We ran PET-OMat-S (machine-learned potential) on rhombohedral W6Ni7 [R-3m, rhombohedral] and found that its shear modulus (VRH average) is 108.7 GPa, its Hill-averaged Young's modulus is 285.4 GPa, its single-crystal elastic constant C11 is 408.5 GPa, its single-crystal elastic constant C12 is 189.8 GPa, its single-crystal elastic constant C13 is 163.6 GPa and its single-crystal elastic constant C33 is 432.6 GPa.

We ran DFT (PBEsol) on trigonal Sn6Ge5Si5 [P3m1, trigonal] (+1% biaxial strain in the (0001) plane) and found that its calculated Eg is 0.0 eV.